r²SCAN+D4 gives C12H12S4 (P21/c) (at 3 GPa) an effective mass of electrons of 6.29 m0.